First-principles data

DD-r2SCAN + one-dimensional multiphonon theory with HSE06 coupling gives O_{C}–Be_{C} in carbon (C) (Fd-3m, no. 227) (total spin moment of 1 μB in the +1 charge state and 0 μB in the 0 charge state) (remark: from an extrapolated curve; such values missed their lab check badly, and real capture can be far faster) a hole capture cross section by direct multiphonon emission at 300 K for the defect in charge state 0 of 2e-14 cm².
HSE06 + one-dimensional multiphonon theory predicts that the Ga_{i} defect in zinc-blende gallium monophosphide (total spin moment of 1 μB in the 0 charge state and 0 μB in the -1 charge state) (remark: one charge is never the lowest (negative U); from an extrapolated curve; such values missed their lab check badly, and real capture can be far faster) has a direct MPE electron capture cross section at 300 K (initial charge 0) of 1.7e-15 cm², a direct MPE electron capture cross section at 150 K (initial charge 0) of 4.5e-16 cm², a direct MPE electron capture cross section at 450 K (initial charge 0) of 2.7e-15 cm², a direct multiphonon electron capture coefficient at 300 K for the defect in charge state 0 of 3.3e-08 cm³/s and a local Arrhenius activation energy of the electron-capture cross-section σ_n at about 300 K, trap charge 0 before capture of 0.04 eV.